Computed values

## scandium trialuminide (Pm$\bar{3}$m, No. 221), L12 structure, in tension along [211], other stresses relaxed
r²SCAN results
remark: past the first instability in r2SCAN
min. phonon freq. (17.5% tensile strain, small-supercell q-points, excl. Γ acoustic modes, imaginary if < 0): -1.49 THz
min. phonon freq. (20% tensile strain, small-supercell q-points, excl. Γ acoustic modes, imaginary if < 0): -2.09 THz

## ZrN (Fm-3m), under a constant hydrostatic pressure of 4 GPa, in tension along [100], other stresses relaxed, stress and strain counted from the hydrostatic state
r²SCAN results
remark: past the first instability in r2SCAN
min. phonon freq. (10% tensile strain, small-supercell q-points, excl. Γ acoustic modes, imaginary if < 0): -1.79 THz
min. phonon freq. (12.5% tensile strain, small-supercell q-points, excl. Γ acoustic modes, imaginary if < 0): -6.97 THz

## Fe (Im-3m), in shear on (112) along [11-1], other stresses relaxed
GGA-PBEsol results
minimum phonon frequency over q-points commensurate with a small supercell at a shear strain of 21% (excluding acoustic modes at Γ, imaginary given as negative): 3.39 THz

## Rh2Si (Pnma), Co2Si-type structure, axes b < a < c, in tension along [010], other stresses relaxed
r²SCAN results
min. phonon freq. (10% tensile strain, small-supercell q-points, excl. Γ acoustic modes, imaginary if < 0): 0.38 THz

## ceria (Fm$\bar{3}$m, No. 225), fluorite-type structure, in shear on (001) along [100], other stresses relaxed
r²SCAN results
minimum phonon frequency over q-points commensurate with a small supercell at a shear strain of 24.5% (excluding acoustic modes at Γ, imaginary given as negative): -0.06 THz

## AlSb (F-43m), in tension along [111], other stresses relaxed
r²SCAN results
min. phonon freq. (15% tensile strain, small-supercell q-points, excl. Γ acoustic modes, imaginary if < 0): 1.99 THz

## silicon (P6$_3$/mmc, No. 194), hexagonal-diamond structure, in shear on (0001) along [2-1-10], other stresses relaxed
r²SCAN results
minimum phonon frequency over q-points commensurate with a small supercell at a shear strain of 24.5% (excluding acoustic modes at Γ, imaginary given as negative): 2.07 THz

## gallium arsenide (F$\bar{4}$3m, No. 216), under a constant hydrostatic pressure of 8 GPa, in tension along [100], other stresses relaxed, stress and strain counted from the hydrostatic state
r²SCAN results
remark: past the first instability in r2SCAN
min. phonon freq. (25% tensile strain, small-supercell q-points, excl. Γ acoustic modes, imaginary if < 0): 1.08 THz

## gallium antimonide (F$\bar{4}$3m, No. 216), in uniaxial strain normal to (110), lateral lattice held
r²SCAN results
min. phonon freq. (21% tensile strain, small-supercell q-points, excl. Γ acoustic modes, imaginary if < 0): 1.14 THz

## trimolybdenum silicide (Pm$\bar{3}$n, No. 223), Cr3Si-type structure, in tension along [100], other stresses relaxed
r²SCAN results
remark: past the first instability in r2SCAN
min. phonon freq. (20% tensile strain, small-supercell q-points, excl. Γ acoustic modes, imaginary if < 0): -1.85 THz
min. phonon freq. (22.5% tensile strain, small-supercell q-points, excl. Γ acoustic modes, imaginary if < 0): -3.18 THz

## equiatomic iron-cobalt (Pm$\bar{3}$m, No. 221), in tension along [100], other stresses relaxed
GGA-PBEsol results
min. phonon freq. (10% tensile strain, small-supercell q-points, excl. Γ acoustic modes, imaginary if < 0): 1.80 THz

## boron arsenide (F$\bar{4}$3m, No. 216), in uniaxial strain normal to (100), lateral lattice held
r²SCAN results
min. phonon freq. (27% tensile strain, small-supercell q-points, excl. Γ acoustic modes, imaginary if < 0): 3.60 THz

## titanium dioxide (I4$_1$/amd, No. 141), anatase structure, in shear on (010) along [100], other stresses relaxed
r²SCAN results
minimum phonon frequency over q-points commensurate with a small supercell at a shear strain of 14% (excluding acoustic modes at Γ, imaginary given as negative): 2.31 THz

## rhodium aluminide (Pm$\bar{3}$m, No. 221), in tension along [100], other stresses relaxed
r²SCAN results
min. phonon freq. (20% tensile strain, small-supercell q-points, excl. Γ acoustic modes, imaginary if < 0): 1.62 THz
min. phonon freq. (25% tensile strain, small-supercell q-points, excl. Γ acoustic modes, imaginary if < 0): 1.06 THz

## tantalum carbide (Fm$\bar{3}$m, No. 225), in shear on (110) along [1-10], other stresses relaxed
r²SCAN results
minimum phonon frequency over q-points commensurate with a small supercell at a shear strain of 7% (excluding acoustic modes at Γ, imaginary given as negative): 0.84 THz

## titanium trialuminide (I4/mmm, No. 139), D022 structure, in tension along [100], other stresses relaxed
r²SCAN results
min. phonon freq. (12.5% tensile strain, small-supercell q-points, excl. Γ acoustic modes, imaginary if < 0): 2.87 THz